Calculated properties

formula	symmetry	theory	shear modulus [GPa]	Young's modulus [GPa]
NiW4S8	R3m	r2SCAN	53	134
VP2O7	C2/c	r²SCAN+U	39	84
CuAl5O9	P-3	r2SCAN	151	376
LaGd5Al6O18	P21/m	r2SCAN	122	305
CoAlO3	C2/m	r2SCAN	103	264
gallium antimonate	I41md	r2SCAN	110	283
tetragonal PdBi2	-	r²SCAN+rVV10	16.6	45.7
Ag6As4O13F	Cm	r2SCAN	12	32
NbVO5	Pnma	r²SCAN+rVV10	41	109
CaTa2Re2Ru45Os6	P-6m2	r2SCAN	173	441
AsTe3	P1	r²SCAN+rVV10	13	33
CuGa5Se4	I-4	r²SCAN+rVV10	17	45
Ca2MgTe3	P63/mmc	r²SCAN+rVV10	27	68
Cs2HfI4Br2	P42/mnm	r²SCAN+rVV10	7	19
LiCo3B2	P6/mmm	r2SCAN	90	230
LiCuO2	I41/amd	r²SCAN+U+rVV10	63	156
PmSmMgSiO6	P21	r2SCAN	109	271
BaLu2Hf4S12	C2/m	r²SCAN+rVV10	20	48
CuBeAlO4	Pnma	r²SCAN+U	136	337
KLaHf2S6	Pmc21	r²SCAN+rVV10	39	101
Al3BC	P63cm	r2SCAN	140	321
Al2GeTe2	P21/m	r²SCAN+rVV10	17	41
YTi5Pt5AuGe6	Pmm2	PBEsol	58	153
MnFe4NSe4	P2/c	r2SCAN	12	28
lanthanum(III) selenide	Pnma	r²SCAN+rVV10	33	85
Ge17Se2	R-3m	PBEsol	40	99
MgGaBr3	Pnma	r2SCAN	8	20
LiAgIn2Se4	P2/m	r²SCAN+rVV10	29	76
LaCoAl	C2/m	r2SCAN	32	82
Zr9N10	P63/mmc	PBEsol	126	323
Nb7O8	Cmmm	r2SCAN	124	316
Pt2Te	P63/mmc	r2SCAN	47	128